Q: What does MACE-MPA-0 (machine-learned potential) give for Cd3Mg2Te5 in I-4m2?
A: The atomic volume is 36.0 A^3/atom.

Q: What does PET-OMat-S (machine-learned potential) give for AlYN2 in Pna21?
A: The softest optical mode frequency at q = 0 (negative if unstable) is 104.3 cm⁻¹.

Q: What does DFT-PBEsol give for the AlAg7 (100) surface in I4/mmm (4.0 Å film)?
A: The density of states within about 0.2 eV of the Fermi energy is 0.334 states/eV per atom.

Q: What does DFT-PBEsol give for the Ni5Pt (101) surface in P4/mmm (12.5 Å film)?
A: The theoretical VBM–CBM gap is 0.00 eV.

Task: estimate the DFT (LDA) result for the Zn3Pd2Ti (110) surface in P4mm (6.7 Å film).
Answer: work function φ 4.39 eV

Q: What does PET-MAD-S 1.6 (machine-learned potential) give for PdPt8 in I4/mmm?
A: The atomic volume is 15.4 A^3/atom.

Task: estimate the DFT-PBEsol result for the Al2Hf3 (100) surface in P42/mnm (7.5 Å film).
Answer: surface energy 2.15 J m⁻²

Q: What does DFT-PBEsol give for K3InBr4 in I4/mmm?
A: The Debye temperature derived from elastic moduli is 155.2 K.